DFT results

cubic Al₂AgCo in Fm-3m, (110)-oriented surface, 8.5 Å film
functional: r2SCAN
mean distance to the nearest neighbour: 2.513 Å
distance between the film's outermost nuclei: 6.990 Å
shortest distance between two atoms: 2.387 Å

tetragonal SnBe₂SiP₄ in I-4, (100)-oriented surface, 5.2 Å film
functional: r2SCAN
mean distance to the nearest neighbour: 2.174 Å
distance between the film's outermost nuclei: 4.495 Å
shortest distance between two atoms: 2.052 Å

tetragonal NiScC₂ in P4/nmm, (100)-oriented surface, 10.0 Å film
functional: r2SCAN
mean distance to the nearest neighbour: 1.739 Å
distance between the film's outermost nuclei: 8.404 Å
shortest distance between two atoms: 1.310 Å

monoclinic Al₃Ga₂Mg₂ in C2/m, (001)-oriented surface, 13.3 Å film
functional: r2SCAN
mean distance to the nearest neighbour: 2.676 Å
distance between the film's outermost nuclei: 11.64 Å
shortest distance between two atoms: 2.548 Å

tetragonal Al₂Ir₂La in P4/nmm, (100)-oriented surface, 6.4 Å film
functional: r2SCAN
mean distance to the nearest neighbour: 2.571 Å
distance between the film's outermost nuclei: 4.816 Å
shortest distance between two atoms: 2.398 Å

hexagonal Sc₄GaC₂Bi in P-6m2, (11-20)-oriented surface, 6.7 Å film
functional: r2SCAN
mean distance to the nearest neighbour: 2.303 Å
distance between the film's outermost nuclei: 6.056 Å
shortest distance between two atoms: 2.110 Å

rhombohedral LaCa₄ in R-3m, (11-20)-oriented surface, 3.8 Å film
functional: r2SCAN
mean distance to the nearest neighbour: 3.791 Å
distance between the film's outermost nuclei: 1.985 Å
shortest distance between two atoms: 3.591 Å

orthorhombic Ga₅Cu₂Ba in Immm, (010)-oriented surface, 17.7 Å film
functional: r2SCAN
mean distance to the nearest neighbour: 2.560 Å
distance between the film's outermost nuclei: 16.71 Å
shortest distance between two atoms: 2.347 Å

rhombohedral Al₂Ga₂N₃P in R3m, (11-20)-oriented surface, 8.2 Å film
functional: r2SCAN
mean distance to the nearest neighbour: 1.929 Å
distance between the film's outermost nuclei: 8.129 Å
shortest distance between two atoms: 1.801 Å

Sc₂SiS, thin (11-20)-oriented layer, about 7 Å thick ({110} on the underlying cubic axes), with In for the outermost Sc
functional: PBEsol
mean distance to the nearest neighbour: 2.537 Å
height between the outermost atoms: 5.898 Å
distance from a replaced site to the nearest atom of the rest of the film: 2.716 Å

tetragonal Ru₃V₂Zr in P4/mmm, (110)-oriented surface, 8.4 Å film
functional: r2SCAN
mean distance to the nearest neighbour: 2.544 Å
distance between the film's outermost nuclei: 6.897 Å
shortest distance between two atoms: 2.445 Å

trigonal Zn₂MgSrSi₂ in P-3m1, (11-20)-oriented surface, 4.2 Å film
functional: r2SCAN
mean distance to the nearest neighbour: 2.623 Å
distance between the film's outermost nuclei: 2.839 Å
shortest distance between two atoms: 2.458 Å

cubic GaCoGe in F-43m, (110)-oriented surface, 5.9 Å film
functional: r2SCAN
mean distance to the nearest neighbour: 2.384 Å
distance between the film's outermost nuclei: 3.906 Å
shortest distance between two atoms: 2.362 Å

rhombohedral Al₃Pd₄Ti in R-3m, (11-20)-oriented surface, 4.3 Å film
functional: r2SCAN
mean distance to the nearest neighbour: 2.575 Å
distance between the film's outermost nuclei: 2.098 Å
shortest distance between two atoms: 2.544 Å

monoclinic Mo₆WNb₃ in P2₁/m, (010)-oriented surface, 6.7 Å film
functional: r2SCAN
mean distance to the nearest neighbour: 2.686 Å
distance between the film's outermost nuclei: 4.530 Å
shortest distance between two atoms: 2.622 Å

rhombohedral ordered In₀.₅Ga₀.₅O in R-3m, (10-10)-oriented surface, 4.3 Å film
functional: r2SCAN
mean distance to the nearest neighbour: 2.004 Å
distance between the film's outermost nuclei: 4.367 Å
shortest distance between two atoms: 1.867 Å

orthorhombic InAuSr in Pnma, (010)-oriented surface, 4.7 Å film
functional: r2SCAN
mean distance to the nearest neighbour: 2.884 Å
distance between the film's outermost nuclei: 2.898 Å
shortest distance between two atoms: 2.759 Å

trigonal Pd₂Co₅Fe in P3m1, (11-20)-oriented surface, 6.4 Å film
functional: PBEsol
mean distance to the nearest neighbour: 2.409 Å
distance between the film's outermost nuclei: 5.604 Å
shortest distance between two atoms: 2.315 Å

RhCu2Al3 in P-3m1, (11-20) surface, 6.3 Å film
functional: r2SCAN
mean distance to the nearest neighbour: 2.530 Å
distance between the film's outermost nuclei: 4.295 Å
shortest distance between two atoms: 2.479 Å

orthorhombic AlIrLa in Pnma, (010)-oriented surface, 4.2 Å film
functional: r2SCAN
mean distance to the nearest neighbour: 2.542 Å
distance between the film's outermost nuclei: 3.007 Å
shortest distance between two atoms: 2.469 Å

rhombohedral Pt₃SrBa₃ in R-3, (0001)-oriented surface, 12.0 Å film
functional: r2SCAN
mean distance to the nearest neighbour: 3.066 Å
distance between the film's outermost nuclei: 9.785 Å
shortest distance between two atoms: 3.059 Å

tetragonal MoZrN in P4/nmm, (100)-oriented surface, 4.8 Å film
functional: r2SCAN
mean distance to the nearest neighbour: 2.105 Å
distance between the film's outermost nuclei: 3.134 Å
shortest distance between two atoms: 2.028 Å

orthorhombic PtLa₂As in Cmcm, (001)-oriented surface, 8.7 Å film
functional: r2SCAN
mean distance to the nearest neighbour: 2.918 Å
distance between the film's outermost nuclei: 6.698 Å
shortest distance between two atoms: 2.892 Å

trigonal AlZnPd₄Zr₂ in P-3m1, (10-10)-oriented surface, 3.7 Å film
functional: r2SCAN
mean distance to the nearest neighbour: 2.567 Å
distance between the film's outermost nuclei: 2.894 Å
shortest distance between two atoms: 2.539 Å

monoclinic MoNb₂HfC₄ in C2/m, (010)-oriented surface, 6.3 Å film
functional: r2SCAN
mean distance to the nearest neighbour: 2.085 Å
distance between the film's outermost nuclei: 4.739 Å
shortest distance between two atoms: 2.015 Å

tetragonal Ni₂CoMoSi₅ in I-4m2, (100)-oriented surface, 7.5 Å film
functional: r2SCAN
mean distance to the nearest neighbour: 2.294 Å
distance between the film's outermost nuclei: 5.856 Å
shortest distance between two atoms: 2.199 Å

monoclinic Ga₂In₂As₃Sb in Cm, (010)-oriented surface, 6.3 Å film
functional: r2SCAN
mean distance to the nearest neighbour: 2.534 Å
distance between the film's outermost nuclei: 5.188 Å
shortest distance between two atoms: 2.444 Å

PdPtGe in P63mc, (10-10) surface, 14.2 Å film
functional: r2SCAN
mean distance to the nearest neighbour: 2.466 Å
distance between the film's outermost nuclei: 12.97 Å
shortest distance between two atoms: 2.346 Å

cubic PuGe₃ in Pm-3m, (111)-oriented surface, 7.2 Å film
functional: PBEsol
remark: not the ground state
mean distance to the nearest neighbour: 2.820 Å
distance between the film's outermost nuclei: 4.928 Å
shortest distance between two atoms: 2.745 Å

YRuSi in P4/nmm, (100) surface, 14.6 Å film
functional: r2SCAN
mean distance to the nearest neighbour: 2.571 Å
distance between the film's outermost nuclei: 12.63 Å
shortest distance between two atoms: 2.392 Å

monoclinic Hf₆C₅O in C2/m, (010)-oriented surface, 9.8 Å film
functional: r2SCAN
mean distance to the nearest neighbour: 2.191 Å
distance between the film's outermost nuclei: 8.025 Å
shortest distance between two atoms: 2.153 Å

tetragonal Al₈In in I4/mmm, (100)-oriented surface, 8.8 Å film
functional: PBEsol
mean distance to the nearest neighbour: 2.682 Å
distance between the film's outermost nuclei: 7.723 Å
shortest distance between two atoms: 2.589 Å